Calculated properties

[HSE06] ordered Co2Si0.5Ge0.5 [P4/mmm] (remark: doubtful: the cells may be in different spin or electronic states, so their differences needn't come from the stated change): V/N = 13.4 A^3/atom
[PBEsol] NiPdO2 [I4122]: aggregate compressional wave velocity VP = 5.848 km s⁻¹, S-wave velocity of the polycrystalline material = 2.472 km s⁻¹, ΘD (elastic) = 375.1 K
[GFN1-xTB (tight binding)] B3N2P [I-4m2], at 5 GPa: V/N = 7.7 A^3/atom
[PBEsol] NiSi2 [Fm-3m], +2.4% biaxial strain in the (111) plane: lowest q = 0 optical phonon frequency ν_opt (minus sign if imaginary) = 278.1 cm⁻¹, phonon-limited in-plane resistivity ρab at 300 K = 11.24 uOhm cm, phonon contribution to the c-axis resistivity at 300 K = 12.54 uOhm cm, e-ph coupling constant = 0.301, conduction-electron mean free path at 300 K = 12.03 nm; vs lab value: unstrained NiSi2 (Fm-3m): resistivity 50 μΩ cm (approximate value, silicide formed at 750 C)